[DFT-r2SCAN] BaRhSn₄ (Pmma, No. 51): magnetic moment = 0.00 μB/atom
[HSE06+D3] ZnBeTe₂ (I4̄2d, No. 122): magnetic moment = 0.00 μB/atom
[r2SCAN+rVV10] Sr₂Ca₂As₂O (I4/mmm, No. 139): magnetic moment = 0.00 μB/atom
[DFT-r2SCAN] V₃W₅ (R3̄m, No. 166): magnetic moment = 0.00 μB/atom
[DFT-HSE06] ordered AgGa₀.₅Al₀.₅S₂ (I4̄, No. 82): magnetic moment = 0.00 μB/atom
[DFT-HSE06] SrGa₂O₄ (P2₁/c, No. 14): magnetic moment = 0.00 μB/atom
[DFT-r2SCAN] CoGa₃ (P4₂/mnm, No. 136): magnetic moment = 0.00 μB/atom
[DFT-r2SCAN] TmBO3 (Ama2) (remark: 4f moments left out): magnetic moment = 0.00 μB/atom
[DFT-r2SCAN] Ni₂Se (Cmcm, No. 63) (remark: the magnetic order is undecided): magnetic moment = 0.00 μB/atom
[DFT-r2SCAN] ScPd₆In₈ (R3̄, No. 148): magnetic moment = 0.00 μB/atom
[DFT-HSE06] AgInW₂O₈ (P2/c, No. 13): magnetic moment = 0.00 μB/atom
[DFT-r2SCAN] GaGeTe (R3̄m, No. 166): magnetic moment = 0.00 μB/atom
[r2SCAN+rVV10] Ba₇In₃O₂ (I4/mmm, No. 139): magnetic moment = 0.00 μB/atom
[HSE06+D3] Si₃As₂O₉ (P6₃/m, No. 176): magnetic moment = 0.00 μB/atom
[DFT-r2SCAN] Gd₄SiS₃ (I4/mmm, No. 139): magnetic moment = 0.00 μB/atom
[r2SCAN+rVV10] Ta₅W₃ (P4/mmm, No. 123): magnetic moment = 0.00 μB/atom